First-principles data

Formula  Space group  System  Method  Remark  Result
ZrTi2GeO8  P2  +1.5% uniaxial strain along [010]  LDA  -  E(ε) − E(0) 1.308 meV per atom; axial stress under uniaxial loading (tensile positive) 2.447 GPa
ZrTiSi2  Pmn2_1  (001)-plane biaxial strain: -3%  PET-OMAD-S (machine-learned potential)  -  E(ε) − E(0) 29.16 meV per atom; mean biaxial stress (tension positive) -10.29 GPa
MgZnO2  R-3m  (0001)-plane biaxial strain: +0.75%  rigid-ion Morse (force field)  -  E(ε) − E(0) 1.180 meV per atom; mean biaxial stress (tension positive) 2.682 GPa
SnSeTe  -  sheet, +1.2% in-plane biaxial strain  r2SCAN  -  E(ε) − E(0) 2.243 meV per atom; mean in-plane 2D stress (positive = tensile) 0.830 N/m
19H-silicon carbide  -  (0001)-plane biaxial strain: -1.2%  PBE  -  E(ε) − E(0) 5.698 meV per atom; mean biaxial stress (tension positive) -7.328 GPa
hexagonal Na3Sb  P63/mmc  +0.75% biaxial strain in the (0001) plane  PET-OMAD-S (machine-learned potential)  -  E(ε) − E(0) 0.540 meV per atom; mean biaxial stress (tension positive) 0.392 GPa
FeCoO2  P4/mmm  -1.5% biaxial strain in the (001) plane  PET-OMat-S (machine-learned potential)  not the ground state  E(ε) − E(0) 2.303 meV per atom; mean biaxial stress (tension positive) -2.595 GPa
Mo2ReS3Se3  -  sheet, +1.5% in-plane biaxial strain  PBEsol  -  E(ε) − E(0) 2.233 meV per atom; mean in-plane 2D stress (positive = tensile) 1.292 N/m
AgAlSeS  I212121  -3% biaxial strain in the (001) plane, other dimensions held  PBEsol  -  E(ε) − E(0) 20.59 meV per atom; mean biaxial stress (tension positive) -5.088 GPa
indium nitride (InN)  -  (11-20)-plane biaxial strain: -2.25%  PBEsol  -  E(ε) − E(0) 10.60 meV per atom; mean biaxial stress (tension positive) -4.675 GPa
SnSiO4  P2  (100)-plane biaxial strain: +2.4%  MACE-MPA-0 (machine-learned potential)  -  E(ε) − E(0) 3.278 meV per atom; mean biaxial stress (tension positive) 1.459 GPa
YGa2  P6/mmm  -3% uniaxial strain along [0001]  PBEsol  doubtful: two programs disagree under PBEsol  E(ε) − E(0) 4.343 meV per atom; axial stress under uniaxial loading (tensile positive) -1.522 GPa
In4O4SeS  P-6m2  +0.5% biaxial strain in the (0001) plane  AM05  -  E(ε) − E(0) 0.428 meV per atom; mean biaxial stress (tension positive) 0.919 GPa
Ti2SiTe6  C2/m  (001)-plane biaxial strain: -2%  PBE+D3(BJ)  doubtful  E(ε) − E(0) 6.878 meV per atom
NbWAl10  P312  (0001)-plane biaxial strain: +1.5%  PBE  -  E(ε) − E(0) 5.096 meV per atom; mean biaxial stress (tension positive) 3.221 GPa
PtCu5  C2/m  uniaxially strained by -0.5% along [001]  MEAM (force field)  -  E(ε) − E(0) 0.110 meV per atom; axial stress under uniaxial loading (tensile positive) -0.594 GPa
MgCoTi2O6  R3  +3.6% uniaxial deformation along [1-100], cell otherwise fixed  PBE  doubtful  E(ε) − E(0) 11.41 meV per atom
MnFe2Pt4Ni5  P4mm  -1.5% uniaxial strain along [001]  PET-OMat-S (machine-learned potential)  -  E(ε) − E(0) 1.327 meV per atom; axial stress under uniaxial loading (tensile positive) -2.135 GPa
MgZnHf2O6  R3  under biaxial strain of -2.4% in the (0001) plane, other dimensions fixed  PET-OMAD-S (machine-learned potential)  -  E(ε) − E(0) 19.51 meV per atom; mean biaxial stress (tension positive) -12.01 GPa
Ga2SbAs  P-4m2  (100)-plane biaxial strain: +1.5%  MACE-MPA-0 (machine-learned potential)  -  E(ε) − E(0) 3.959 meV per atom; mean biaxial stress (tension positive) 1.561 GPa
TiSiC2  P6_3mc  +1.6% uniaxial deformation along [0001], cell otherwise fixed  PBEsol  -  E(ε) − E(0) 1.874 meV per atom; axial stress under uniaxial loading (tensile positive) 3.956 GPa
In3V3N8  P-6  -2.4% biaxial strain in the (0001) plane  PBE  -  E(ε) − E(0) 10.21 meV per atom; mean biaxial stress (tension positive) -4.256 GPa
MgZnPI  -  sheet, uniaxially strained in-plane by +3%, normal to a shortest lattice vector, remaining dimensions unchanged  LDA  -  E(ε) − E(0) 6.312 meV per atom; uniaxial stress (tension positive) 1.953 N/m
MoSeTe  P-6m2  (0001)-plane biaxial strain: -4.5%  LDA  -  E(ε) − E(0) 60.83 meV per atom; mean biaxial stress (tension positive) -10.63 GPa
VTaO4  Cmmm  +2.4% uniaxial strain along [001]  PET-OMat-S (machine-learned potential)  -  E(ε) − E(0) 6.514 meV per atom; axial stress under uniaxial loading (tensile positive) 7.476 GPa
Hf2SiN4  I-42d  (001)-plane biaxial strain: +2.4%  MACE-MPA-0+D3(BJ) (machine-learned potential)  -  E(ε) − E(0) 15.24 meV per atom; mean biaxial stress (tension positive) 8.305 GPa
Sc3TiN4  Pm-3m  uniaxially strained by +3% along [111]  SevenNet-0 (machine-learned potential)  -  E(ε) − E(0) 7.787 meV per atom; axial stress under uniaxial loading (tensile positive) 7.926 GPa
Na6PBi  P-6m2  +2.25% biaxial strain in the (0001) plane  PET-OMAD-S (machine-learned potential)  -  E(ε) − E(0) 4.507 meV per atom; mean biaxial stress (tension positive) 1.135 GPa
In2GaN3  Cm  (010)-plane biaxial strain: -1.5%  GFN1-xTB (tight binding)  -  E(ε) − E(0) 3.314 meV per atom; mean biaxial stress (tension positive) -2.276 GPa
α-nickel(II) sulfide  -  (0001)-plane biaxial strain: +2.4%  PET-OMat-S (machine-learned potential)  -  E(ε) − E(0) 8.643 meV per atom; mean biaxial stress (tension positive) 4.251 GPa
PtO2  -  sheet, +1.6% biaxial strain in its plane  LDA  -  E(ε) − E(0) 7.884 meV per atom; mean in-plane 2D stress (positive = tensile) 2.974 N/m
MgCdPb2O4  Pm  [001]–[010] shear strain: +3.6%  PBE  -  E(ε) − E(0) 0.805 meV per atom; shear stress 0.361 GPa